First-principles data

crystal; space group; method; remark; result
Y6AlGaN2; Fm-3m; HISS; -; "density of states within about 0.4 eV of the Fermi energy 0.339 states/eV per atom; Hill shear modulus 76.96 GPa; Young's modulus (Voigt–Reuss–Hill average) 183.0 GPa; highest zone-center phonon frequency of the computed cell 450.0 cm⁻¹; energy relative to the composition-weighted average of Y3GaN and Y3AlN in their Pm-3m forms 0.239 meV/atom; ν (Hill average) 0.189"
ordered Mo0.5W0.5Ge2; Cmmm; MS-B86bl; -; density of states within about 0.4 eV of the Fermi energy 0.250 states/eV per atom
BaSrAu4; C2/m; AM05; -; density of states within about 0.4 eV of the Fermi energy 0.368 states/eV per atom
Zr8Co2NiPt; P422; HSE06; -; "density of states within about 0.4 eV of the Fermi energy 0.846 states/eV per atom; Hill shear modulus 16.70 GPa; Young's modulus (Voigt–Reuss–Hill average) 47.85 GPa; second-order elastic constant C11 169.4 GPa; second-order elastic constant C12 166.7 GPa; second-order elastic constant C13 70.80 GPa"
eta-AuSn4; Ccce; PBEsol+D3; -; density of states within about 0.4 eV of the Fermi energy 0.443 states/eV per atom
Mg3CdZr4Zn4; I4mm; HSEsol; -; "density of states within about 0.4 eV of the Fermi energy 0.443 states/eV per atom; energy relative to the composition-weighted average of MgZrZn and CdZrZn in their P4/nmm forms -15.38 meV/atom"
TaTiCo4Al4; Cmmm; PBEsol; -; "density of states within about 0.4 eV of the Fermi energy 0.821 states/eV per atom; spin polarization near E_F -35.77 %; Hill shear modulus 79.45 GPa; Young's modulus (Voigt–Reuss–Hill average) 205.7 GPa; highest zone-center phonon frequency of the computed cell 361.2 cm⁻¹; maximum local spin moment 1.374 Bohr magnetons"
Zn7S2Se2Te3; C2/m; r2SCAN; -; density of states within about 0.4 eV of the Fermi energy 0.172 states/eV per atom
HfTa3Nb2Au2; I4mm; MS1; -; "density of states within about 0.4 eV of the Fermi energy 0.822 states/eV per atom; energy relative to the composition-weighted average of Ta2NbAu and Hf2NbAu in their P4/mmm forms -4.414 meV/atom"
Sn4S6TeSe; Cm; optB86b-vdW; -; density of states within about 0.4 eV of the Fermi energy 0.102 states/eV per atom
ordered Hf1.5Ti0.5Ge; Fmm2; PBEsol; -; "density of states within about 0.4 eV of the Fermi energy 0.514 states/eV per atom; Hill shear modulus 97.44 GPa; Young's modulus (Voigt–Reuss–Hill average) 237.4 GPa; highest zone-center phonon frequency of the computed cell 278.7 cm⁻¹; energy relative to the composition-weighted average of Hf2Ge and Ti2Ge in their I4/mcm forms 22.32 meV/atom; ν (Hill average) 0.218"
LuAl; Pm-3m; r2SCAN-L; -; density of states within about 0.4 eV of the Fermi energy 0.434 states/eV per atom
SrLuCo4Ge4; Cmmm; r2SCAN; -; "density of states within about 0.4 eV of the Fermi energy 0.564 states/eV per atom; highest zone-center phonon frequency of the computed cell 300.2 cm⁻¹; energy relative to the composition-weighted average of LuCo2Ge2 and SrCo2Ge2 in their I4/mmm forms 33.92 meV/atom"
NbW4TiC6; P-6m2; revTPSS; -; "density of states within about 0.4 eV of the Fermi energy 0.435 states/eV per atom; spin polarization near E_F 7.88 %; maximum local spin moment 0.394 Bohr magnetons"
Ru2Rh4In5Ga; I4mm; PBEsol; -; density of states within about 0.4 eV of the Fermi energy 0.427 states/eV per atom
HfMnCu3Zn; R3m; vdW-DF2; not the ground state; "density of states within about 0.4 eV of the Fermi energy 0.824 states/eV per atom; spin polarization near E_F -42.06 %; maximum local spin moment 2.640 Bohr magnetons"